Simulation summary

compound, theory, remark, result
Sb in the Ag matrix at +1.5 GPa and a temperature of 275 °C, PBEsol, positive pressure is hydrostatic tension, vacancy–solute binding energy 0.214 eV; migration barrier for solute–vacancy exchange 0.493 eV; solute relaxation volume 6.74 Å3
Si in the Al matrix at −1.5 GPa and a temperature of 250 °C, VASP (PBE), positive pressure is hydrostatic tension, vacancy–solute binding energy 0.0824 eV; solute relaxation volume -2.65 Å3; attempt frequency ν_0 2.40 THz; log10 of the impurity diffusion coefficient in cm² s⁻¹ -14.42
solute Sn in host Cu (T = 375 °C), PBEsol, -, vacancy–solute binding energy 0.367 eV; solute relaxation volume 10.0 Å3; attempt frequency ν_0 3.15 THz
Ta in Cu at 575 °C and −0.8 GPa, PBEsol, positive pressure is hydrostatic tension, vacancy–solute binding energy 0.0523 eV; solute relaxation volume 7.84 Å3; attempt frequency ν_0 3.53 THz